Compound, Symmetry, System, Theory, Remark, Result
heavily doped InAs (F-43m) with 3.12% substitution of As by Te ([Te] = 5.6×10²⁰ cm⁻³), -, "periodic array of neutral dopants, at the undoped r2SCAN+rVV10 lattice, no spin-orbit coupling", TASK on r2SCAN geometries, not checked against measurements; the sampled k-points may miss some valleys, EF − E_CBM 1.239 eV
tantalum disilicide (TaSi2), #180, "Au diffusing by the vacancy mechanism, on Si's site, paired with a vacancy of Si", r2SCAN meta-GGA, not checked against measurements, binding energy of the solute–vacancy pair (positive values mean binding) 0.11 eV
reaction (Cp)* → CHCHCHCHCH* on Si-terminated NiSi2(111), -, -, optB88-vdW//rev-vdW-DF2, not checked against measurements, ΔrE for separately adsorbed species 0.39 eV
"clean arsenic-terminated silicon (001) surface, 2×1", -, "reaction P2(g) → P2* (adsorption of a growth species), 2.36 nm² cell", r2SCAN+rVV10, not checked against measurements, adsorption energy (negative values indicate binding) -0.40 eV
Al22 Mo5, #43, -, RPBE//rev-vdW-DF2, not checked against measurements, Gibbs free energy of formation at 200 °C (harmonic approximation) -0.224 eV/atom; Gibbs free energy of formation at 300 °C (harmonic approximation) -0.219 eV/atom; Gibbs free energy of formation at 400 °C (harmonic approximation) -0.215 eV/atom
"H2O on unpassivated, bare Co(0001)", -, "coverage 1.19 per nm², intact", vdW-DF2, the same calculation in r2SCAN+rVV10 missed its lab check, adsorption energy E_ads (negative = exothermic) -0.30 eV
interstitial C near the interface of SiO2 on 4H-SiC(11-20), -, "4.7 Å into the amorphous SiO2 from interface 1, bonded to 2 O + 1 Si at charge +2, bonded to 1 O + 2 Si at charge -2, Fermi level at the VBM of 4H-SiC, against graphite", HSE06 hybrid DFT, one site in one model; includes a wider rearrangement of the stack; the defect moves or rebonds away from this site; not converged with the cell's size; not checked against measurements, defect formation energy E_f for q = +1 3.96 eV
non-crystalline In2O3, -, "O atom (bonded to 3 In at 2.08 to 2.16 Å), defect-free, quenched sample 1", r2SCAN with semicore states, such values missed their lab check; a learned potential made the glass, C_Q (e²qQ/h) of ¹⁷O 3.91 MHz
two-layer heterojunction with Bi2Se3 above and polar α-In2Se3 below, -, "1×1 on 1×1 cells, the polar layer strained to fit, the polar layer's dipole towards Bi2Se3, which lies on its fourfold side", rev-vdW-DF2, not checked against measurements, binding energy between the layers 17.85 meV/Å^2; interlayer distance between facing atomic planes 2.790 Å
"P42/nmc polymorph of HfO2 with an overall cation-site La occupancy of 6.25%, a compensating O-site vacancy fraction of 1.56% and the dopants ordered to fill contiguous cation planes one at a time, perpendicular to the polar polymorph's c axis", -, "stress-free, Hf30La2O63 cell", DFT (PBEsol), "not checked against measurements; the tetragonal cell is distorted, and is tetragonal only on average", theoretical VBM–CBM gap (counting any defect levels) 4.15 eV
rutile GeO2, P42/mnm, "N on O's site, charge +2, spin 1/2, about C1 symmetry, nucleus: Ge with 6 O at 1.81 to 1.98 Å, 2.72 Å from the atom with the most spin", r2SCAN on HSE06 geometries, this charge is never the stable one; the isotropic part lacks core polarization, isotropic component of the germanium-73 hyperfine tensor -14.1 MHz; uniaxial part (A∥ − A_iso)/2 of the Ge-73 hyperfine tensor -1.03 MHz
"(001) face of silicon (2×1 structure, rest of the surface covered with H)", -, "band of the bend of GeH bonded to Ge and two Si (4 modes per cell) at the reacting site after the step Cl* + H* → HCl(g) (with one atom from each of two neighbouring top atoms that aren't dimerised (GeH-Cl and GeH-H); each site atom also has an outer H), 2.4 nm² cell", r2SCAN+rVV10, the product may have lower forms, harmonic vibrational frequency (intensity-weighted average) 569 1/cm; harmonic wavenumber with deuterium substituted for hydrogen 406 1/cm
dissociation of adsorbed CH2CCH into adsorbed CHCCH and H on Mo(321), -, -, rev-vdW-DF2, not checked against measurements, ΔrE for separately adsorbed species -0.40 eV
"cleavage of the Si–O bond in Si(CH3)(OH)2-OSiH3, a molecular model of low-k organosilicate glass, by aqueous H2SO4", -, "3 further explicit waters, etchant at 1 mol/L, its parts already together, associative path", ωB97M-V/C-PCM//B3LYP-D4, this method missed its lab check, activation free energy at 25 °C (largest rise from the reactants or any earlier minimum) 70.6 kJ mol⁻¹; decadic logarithm of the Eyring–Polanyi rate per bond in s⁻¹ at 25 °C with the pre-formed etchant complex at 1 mol dm⁻³ 0.4
gaseous Pd(O2CH), -, name: (formato)palladium, ωB97M-V//ωB97X-D3(BJ), -, Pd 4d contribution to the orbital from which the electron is removed in vertical ionisation 79 %; O 2p contribution to the orbital from which the electron is removed in vertical ionisation 14 %; r.m.s. radius of the orbital that loses an electron on vertical ionisation 1.2 Å
cobalt disilicide (CoSi2), #225, "freestanding (100) thin film (t = 1.24 nm), 9 atomic layers, both faces Si-terminated, with 7.1 N atoms/nm² adsorbed in an ordered layer on the top face", RPBE on rescaled r2SCAN geometries, not checked against measurements, "adsorption energy per N atom relative to ½ N2 (negative = bound, no ZPE) -0.53 eV"